At the HSE06 level, a vacancy–Si defect pair (V<sub>O</sub>–Si<sub>Hf</sub>) in ferroelectric orthorhombic HfO<sub>2</sub> (charge +1, spin 1/2, on the O site with 4 Hf at a mean 2.18 Å, about C1 symmetry, nucleus: O with 3 Hf at 2.04 to 2.14 Å, 5.08 Å from the atom with the most spin) (remark: the electron may be partly the host's own) shows a smallest-magnitude principal value of the ¹⁷O hyperfine tensor of -7.79 MHz, an intermediate-magnitude principal value of the ¹⁷O hyperfine tensor of -7.83 MHz, a principal component of A(¹⁷O) with the largest absolute value of -12.9 MHz and a core correction A<sub>1c</sub> to the ¹⁷O Fermi-contact hyperfine coupling of 1.13 MHz. At the HSE06 level, Y on Al's site next to interstitial H in α-Al2O3 (space group R-3c) (charge 0, spin 1/2, about C1 symmetry, nucleus: O with 3 Al at 1.83 to 1.96 Å, 1 H at 2.00 Å and 1 Y at 2.07 Å, 2.0 Å from the atom with the most spin) (remark: this charge is never the stable one) shows a smallest-magnitude principal value of the ¹⁷O hyperfine tensor of -38.8 MHz, an intermediate-magnitude principal value of the ¹⁷O hyperfine tensor of -38.9 MHz, a principal component of A(¹⁷O) with the largest absolute value of -63.8 MHz and a core correction A<sub>1c</sub> to the ¹⁷O Fermi-contact hyperfine coupling of 5.78 MHz. According to HSE06, La on Zr's site next to Nb on Zr's site in monoclinic ZrO2 (space group P21/c) (charge -1, spin 1/2, about C1 symmetry, nucleus: O with 1 Zr at 2.02 Å, 1 Nb at 2.03 Å and 1 La at 2.41 Å, 2.03 Å from the atom with the most spin) has a smallest-magnitude principal value of the ¹⁷O hyperfine tensor of -4.59 MHz, an intermediate-magnitude principal value of the ¹⁷O hyperfine tensor of 7.32 MHz, a principal component of A(¹⁷O) with the largest absolute value of 8.51 MHz and a core correction A<sub>1c</sub> to the ¹⁷O Fermi-contact hyperfine coupling of 1.37 MHz. According to HSE06, a substitutional Fe impurity at the Hf site (Fe<sub>Hf</sub>) in HfO<sub>4</sub>Si (space group No. 141) (charge -2, spin 2, about D2d symmetry, nucleus: O with 1 Si at 1.63 Å and 2 Hf at 2.08 to 2.32 Å, 4.56 Å from the atom with the most spin, mean of 4 alike) has a smallest-magnitude principal value of the ¹⁷O hyperfine tensor of -0.28 MHz, an intermediate-magnitude principal value of the ¹⁷O hyperfine tensor of -0.30 MHz, a principal component of A(¹⁷O) with the largest absolute value of -0.77 MHz and a core correction A<sub>1c</sub> to the ¹⁷O Fermi-contact hyperfine coupling of 0.03 MHz. At the HSE06 level, a H–Ca defect pair (H<sub>i</sub>–Ca<sub>Ga</sub>) in beta-Ga<sub>2</sub>O<sub>3</sub> (space group No. 12) (charge +1, spin 1/2, on the Ga site with 6 O at a mean 2.00 Å, about C1 symmetry, nucleus: O with 3 Ga at 1.84 to 1.98 Å, 2.78 Å from the atom with the most spin) shows a smallest-magnitude principal value of the ¹⁷O hyperfine tensor of -2.27 MHz, an intermediate-magnitude principal value of the ¹⁷O hyperfine tensor of -2.54 MHz, a principal component of A(¹⁷O) with the largest absolute value of -38.4 MHz and a core correction A<sub>1c</sub> to the ¹⁷O Fermi-contact hyperfine coupling of 9.99 MHz. At the HSE06 level, a substitutional S impurity at the O site (S<sub>O</sub>) in hexagonal GeO<sub>2</sub> (charge +1, spin 1/2, about C1 symmetry, nucleus: O with 2 Ge at 1.75 to 1.76 Å, 2.94 Å from the atom with the most spin) (remark: a lower, rearranged state exists) shows a smallest-magnitude principal value of the ¹⁷O hyperfine tensor of -16.5 MHz, an intermediate-magnitude principal value of the ¹⁷O hyperfine tensor of -16.5 MHz, a principal component of A(¹⁷O) with the largest absolute value of -34.8 MHz and a core correction A<sub>1c</sub> to the ¹⁷O Fermi-contact hyperfine coupling of 4.63 MHz. According to HSE06, a substitutional vanadium impurity at the Zn site in zincite (OZn) (charge +1, spin 1, about C3v symmetry, nucleus: O with 1 V at 1.91 Å and 3 Zn at 2.02 to 2.04 Å, 1.91 Å from the atom with the most spin, mean of 3 alike) has a smallest-magnitude principal value of the ¹⁷O hyperfine tensor of 0.29 MHz, an intermediate-magnitude principal value of the ¹⁷O hyperfine tensor of 1.63 MHz, a principal component of A(¹⁷O) with the largest absolute value of 6.78 MHz and a core correction A<sub>1c</sub> to the ¹⁷O Fermi-contact hyperfine coupling of 0.56 MHz. According to HSE06, a Ti–Ga defect pair (Ti<sub>Mg</sub>–Ga<sub>Mg</sub>) in rocksalt MgO (charge -1, spin 1, about C2v symmetry, nucleus: O with 5 Mg at 2.08 to 2.12 Å and 1 Ti at 2.28 Å, 2.28 Å from the atom with the most spin, mean of 2 alike) has a smallest-magnitude principal value of the ¹⁷O hyperfine tensor of -1.01 MHz, an intermediate-magnitude principal value of the ¹⁷O hyperfine tensor of 1.80 MHz, a principal component of A(¹⁷O) with the largest absolute value of 2.20 MHz and a core correction A<sub>1c</sub> to the ¹⁷O Fermi-contact hyperfine coupling of 0.14 MHz. According to HSE06, Si on Y's site next to a vacancy of O in cubic Y2O3 (space group Ia-3) (charge 0, spin 1/2, on the Y site with 6 O at a mean 2.28 Å, about C1 symmetry, nucleus: O with 4 Y at 2.24 to 2.31 Å, 3.48 Å from the atom with the most spin) (remark: this charge is never the stable one) has a smallest-magnitude principal value of the ¹⁷O hyperfine tensor of -7.95 MHz, an intermediate-magnitude principal value of the ¹⁷O hyperfine tensor of -8.06 MHz, a principal component of A(¹⁷O) with the largest absolute value of -16.5 MHz and a core correction A<sub>1c</sub> to the ¹⁷O Fermi-contact hyperfine coupling of 2.07 MHz. At the HSE06 level, a Na–S defect pair (Na<sub>i</sub>–S<sub>O</sub>) in α-quartz O<sub>2</sub>Si (space group No. 154) (charge 0, spin 1/2, about C1 symmetry, nucleus: O with 2 Si at 1.61 Å, 3.63 Å from the atom with the most spin) shows a smallest-magnitude principal value of the ¹⁷O hyperfine tensor of -6.67 MHz, an intermediate-magnitude principal value of the ¹⁷O hyperfine tensor of -6.70 MHz, a principal component of A(¹⁷O) with the largest absolute value of -10.5 MHz and a core correction A<sub>1c</sub> to the ¹⁷O Fermi-contact hyperfine coupling of 0.68 MHz. According to HSE06, F on O's site next to Ti on Hf's site in HfZrO4 (space group Pc) (polar orthorhombic phase, Hf and Zr in alternate (001) planes, charge -1, spin 1, on the O site with 2 Hf and 1 Zr at a mean 2.11 Å, about C1 symmetry, nucleus: O with 1 Hf at 2.10 Å, 2 Zr at 2.13 to 2.18 Å and 1 Ti at 2.20 Å, 2.2 Å from the atom with the most spin) has a smallest-magnitude principal value of the ¹⁷O hyperfine tensor of -0.96 MHz, an intermediate-magnitude principal value of the ¹⁷O hyperfine tensor of 1.81 MHz, a principal component of A(¹⁷O) with the largest absolute value of 3.02 MHz and a core correction A<sub>1c</sub> to the ¹⁷O Fermi-contact hyperfine coupling of 0.46 MHz.